Within r2SCAN, wurtzite GaN containing 33.3 at.% indium relative to total cations (zero stress, single Ga32In16N48 SQS, lowest-energy unconstrained switching path found, 48 f.u. reversed) (remark: not checked against measurements) is found to have a switching barrier E_b of 106.7 meV per formula unit.
Within r2SCAN+rVV10, wurtzite AlN containing 16.7 at.% gallium relative to total cations (zero stress, single Al40Ga8N48 SQS, lowest-energy unconstrained switching path found, 48 f.u. reversed) (remark: not checked against measurements) is found to have a switching barrier E_b of 97.4 meV per formula unit.
In/Ta co-substituted Pca2₁ HfO2 (In on 6.25% of cation sites, Ta on 6.25% of cation sites) (zero stress, one Hf28In2Ta2O64 SQS supercell, coherent switching, oxygen moving across the cation planes, Pbcm pathway) was studied in HSE06 on r2SCAN+rVV10 geometries (remark: not checked against measurements), where its switching barrier E_b equals 191.2 meV per formula unit.
Within r2SCAN, Pca2₁ HfO2 with 18.8% Sb on cation sites, compensated by vacancies on 4.69% of O sites (zero stress, single Hf26Sb6O61 SQS, lowest-energy unconstrained switching path found, 32 f.u. reversed) (remark: not checked against measurements) is found to have a switching barrier E_b of 45.4 meV per formula unit.
HfO2:Al (Pca2₁, Al on 12.5% of cation sites, 3.12% of O sites vacant for charge balance), dopants filling adjacent (010) cation planes in turn (polarization flipped uniformly in a stress-free Hf28Al4O62 cell, Pbcm route with oxygen moving to the other side of the cation planes) was studied in r2SCAN (remark: not checked against measurements; includes an atom's hop to another site), where its switching barrier E_b equals 201.4 meV per formula unit, its reaction energy of polarization switching, E_final − E_initial, without dopant rearrangement equals 0.8 meV per formula unit and its switched charge density along c divided by two (P_s) equals 74.8 μC/cm2.
Within r2SCAN+rVV10, Sc/Ta co-substituted Pca2₁ HfO2 (Sc on 12.5% of cation sites, Ta on 12.5% of cation sites) (zero stress, one Hf24Sc4Ta4O64 SQS supercell, coherent switching, oxygen moving across the cation planes, Pbcm pathway) (remark: not checked against measurements) is found to have a switching barrier E_b of 156.4 meV per formula unit, a reaction energy of polarization switching, E_final − E_initial, without dopant rearrangement of 0.8 meV per formula unit and a switched charge density along c divided by two (P_s) of 68.3 μC/cm2.
Within HSE06 on r2SCAN+rVV10 geometries, polar orthorhombic HfO2 (space group 29) with a cation-site Ce fraction of 37.5% (zero stress, single Hf20Ce12O64 SQS, homogeneous polarization switching via the tetragonal phase) (remark: not checked against measurements; the polar phase is strongly distorted) is found to have a switching barrier E_b of 6.1 meV per formula unit.
Pca2₁ Hf0.5Zr0.5O2 with 6.25% Y on cation sites, compensated by vacancies on 1.56% of O sites ((111) film, -2% biaxial strain, Hf15Zr15Y2O63 SQS cell, homogeneous polarization switching with polar and spacer layers interchanged) was studied in r2SCAN+rVV10 (remark: not checked against measurements), where its switching barrier E_b equals 44.6 meV per formula unit, its reaction energy of polarization switching, E_final − E_initial, without dopant rearrangement equals 19.3 meV per formula unit, its switched charge density along c divided by two (P_s) equals 52.6 μC/cm2 and its P_s along the film normal equals 31.3 μC/cm2.